First-principles data

Crystal; Symmetry; System; Theory; Result
Cu₂TlAlTe₄; I4̄2m, no. 121; -; r²SCAN; V/N 29.4 Å^3/atom
W3Mo3SnGe; R3; on the lattice of Nb3Mo3SnGe; GGA-PBEsol; DOS near E_F (about ±0.2 eV) 0.522 states/eV per atom